DFT results

Compound	System	Functional	Remark	Result
Hf0.5Zr0.5O2:(Gd,Nb) in the polar Pca2₁ phase, on 12.5% and 12.5% of cation sites respectively	stress-free, one quasi-random Hf12Zr12Gd4Nb4O64 cell, lowest unconstrained path found for polarization reversal in 32 formula units	HSE06 on r2SCAN+rVV10 geometries	4f levels left out	theoretical band gap E_g (at the transition state) 4.81 eV
wurtzite AlN:La with 16.7% cation substitution and La columns running along the c axis	stress-free, Al40La8N48 cell, lowest unconstrained path found for polarization reversal in 48 formula units	HSE06 on r2SCAN+rVV10 geometries	-	theoretical band gap E_g (at the transition state) 3.50 eV
polar orthorhombic ZrO2 (space group Pca2₁)	(111) film at -3% biaxial strain, lowest unconstrained path found for polarization reversal in 32 formula units	HSE06 on r2SCAN+rVV10 geometries	-	theoretical band gap E_g (at the transition state) 5.62 eV
magnesium and niobium co-doped zinc blende GaN, 33.3 at.% Mg and 16.7 at.% Nb on the cation sublattice	stress-free, one quasi-random Ga24Mg16Nb8N48 cell	r2SCAN+rVV10	the same calculation in HSE06 missed its lab check	theoretical band gap E_g (counting any defect levels) 0.90 eV
(Y, P) co-doped rutile TiO2 with 1 Y and 1 P on Ti sites in 8 formula units	lowest arrangement found, stress-free, space group P1	DD-PBE0 on r2SCAN+rVV10 geometries	not checked against measurements	theoretical band gap E_g 3.91 eV
Sn-alloyed polar Pca2₁ HfO2 with Sn on 6.25% of cation sites	stress-free, one quasi-random Hf30Sn2O64 cell, lowest unconstrained path found for polarization reversal in 32 formula units	HSE06 on r2SCAN+rVV10 geometries	-	theoretical band gap E_g (at the transition state) 5.61 eV
rutile TiO2 with 1 Sc for Ti and 1 F for O in 8 formula units	lowest arrangement found, stress-free, space group Imm2	LDA	not checked against measurements	theoretical band gap E_g 2.02 eV
In/Nb co-doped orthorhombic Pbcn HfO2 with 12.5% In and 12.5% Nb on the cation sites	stress-free, one quasi-random Hf24In4Nb4O64 cell	HSE06 on r2SCAN+rVV10 geometries	not checked against measurements	theoretical band gap E_g (counting any defect levels) 5.02 eV